Simulation summary

Crystal; Space group; Case; Functional; Remark; Result
vanadium disilicide; #180; C at the Si position (C_Si); PBEsol; not checked against measurements; formation energy above that of the most favorable C site, at the Si-rich extreme where the formation energy of a native defect falls to zero 2.12 eV
Zr3Al; Pm-3m; interstitial C next to a vacancy of Zr; r2SCAN; "not checked against measurements; probably only metastable against splitting into two defects"; "formation energy above that of the most favorable C site, at the Zr-rich extreme where the formation energy of a native defect falls to zero 2.80 eV; formation energy above that of the most favorable C site, at the Al-rich extreme where the formation energy of a native defect falls to zero 2.37 eV; relative formation energy of C (most stable site = 0) at chemical potentials midway between the two limits 2.58 eV"
tantalum trialuminide; #139; vacancy-C pair (V_Al–Cᵢ), Al vacancy on the 4d site, D0_22 structure; PBEsol; not checked against measurements; "formation energy above that of the most favorable C site, at the Al-rich extreme where the formation energy of a native defect falls to zero 1.57 eV; formation energy above that of the most favorable C site, at the Ta-rich extreme where the formation energy of a native defect falls to zero 0.82 eV; relative formation energy of C (most stable site = 0) at chemical potentials midway between the two limits 1.19 eV"